Q: What does DFT (r2SCAN) give for La2Ni4Cu5 [Fmmm]?
A: The interband ε2 at 3 eV is 10 and the interband ε2 at 5 eV is 6.3.

Task: estimate the r2SCAN+rVV10 result for Na2Mg(SO4)2·16H2O [P-1].
Answer: second-order elastic constant C45 2.6 GPa, second-order elastic constant C46 -0.3 GPa and second-order elastic constant C56 -0.9 GPa

Q: What does r2SCAN+rVV10 give for C8H24N6NiO4 [P-1]?
A: The main component Vzz of the EFG tensor at Ni is -4.45 ×10²¹ V/m², the EFG asymmetry (Ni) is 0.06, the abs(CQ) for Ni is 17.4 MHz and the max. NQR freq. (Ni) is 8.73 MHz.

Q: What does DFT (r2SCAN) give for the Mössbauer signal from 119Sn nuclei in Zr3SnS [Pnma]?
A: The Sn isomer shift relative to CaSnO3 or SnO2 is 1.66 mm/s, the Sn quadrupole splitting is 0.43 mm/s, the main component Vzz of the EFG tensor at Sn is -5.16 ×10²¹ V/m² and the EFG asymmetry (Sn) is 0.01.

Q: What does DFT (r2SCAN) give for CaTi2O5 [C2]?
A: The E_hull is 44 meV atom⁻¹, the energy of cohesion is 6.57 eV/atom and the D_calc is 3.77 g/cm^3.

Q: What does DFT (r2SCAN) give for Zn2ScSbO6 [R3]?
A: The VB1–VB2 splitting is 0.00 eV.

Q: What does DFT (r2SCAN) give for Ni6Rh2Zn [C2/m]?
A: The second-order elastic constant C46 is 7.5 GPa.

Task: estimate the DFT (r2SCAN) result for CaV2O6 [Pmn21].
Answer: me* along a 0.93 m_0, electron effective mass along c 4.8 m_0 and electron effective mass along b 5.3 m_0